DFT results

| Compound | Symmetry | Case | Functional | Median MFP of heat-carrying phonons [nm] | Median group speed of heat-conducting phonon modes [km s⁻¹] | Median lifetime of heat-carrying phonons [ps] |
|---|---|---|---|---|---|---|
| PrSF | P4/nmm | T = 300 K | r2SCAN | 26 | 2.8 | 8.5 |
| Sr2B2O5 | P21/c | at 300 K | r2SCAN | 27 | 2.8 | 8.1 |
| AgTa3O8 | Ibam | at 600 K | r2SCAN | 1.0 | 2.5 | 0.57 |
| BaP3 | P2_1/c | T = 600 K | r²SCAN+rVV10 | 13 | 2.2 | 5.0 |
| AgYBaTe2Se | Cmcm | T = 300 K | r²SCAN+rVV10 | 28 | 1.7 | 16 |
| BiScS2 | P1 | at 300 K | r²SCAN+rVV10 | 7.0 | 2.4 | 2.8 |
| GdLi3Sb2 | P-3m1 | T = 300 K | r2SCAN | 48 | 2.1 | 23 |
| La4N2Se3 | C2/c | T = 300 K | r²SCAN+rVV10 | 25 | 2.2 | 11 |
| SbAs2P | Pm | at 300 K | r²SCAN+rVV10 | 27 | 1.8 | 14 |
| AlInSeS2 | Cmc2_1 | T = 300 K | r²SCAN+rVV10 | 68 | 2.2 | 27 |
| CuInGeSe4 | I-4 | at 300 K | r²SCAN+rVV10 | 82 | 1.8 | 37 |
| ZnO | F-43m | T = 300 K | r2SCAN | 120 | 3.0 | 36 |
| SrSc2Si3O10 | P21/m | at 300 K | r2SCAN | 36 | 3.4 | 11 |
| TiCu2Se3 | C2/m | T = 300 K | r2SCAN | 51 | 2.1 | 21 |
| LaSiP3 | P2_1/c | T = 300 K | r2SCAN | 55 | 2.6 | 20 |
| ZnAlPS | R3m | at 300 K | r2SCAN | 160 | 3.3 | 45 |
| Ag2GeTeO6 | P-31c | T = 600 K | r2SCAN | 1.5 | 2.4 | 0.62 |
| VO2F | Pnma | T = 600 K | r²SCAN+rVV10 | 3.0 | 2.9 | 1.1 |
| IrSb2 | P21/c | at 600 K | r2SCAN | 47 | 2.3 | 19 |
| Cu2MgSiTeSe3 | Cm | at 600 K | r2SCAN | 59 | 2.2 | 19 |
| SnAgLaSe3 | P2_1/m | T = 300 K | r²SCAN+rVV10 | 15 | 1.5 | 7.2 |
| Nd2O2Se | P-3m1 | T = 600 K | r2SCAN | 22 | 2.4 | 8.9 |
| PtSiSb | Pbca | T = 300 K | r2SCAN | 120 | 2.4 | 49 |
| ErAsTe | Pnma | T = 600 K | r2SCAN | 12 | 2.0 | 5.7 |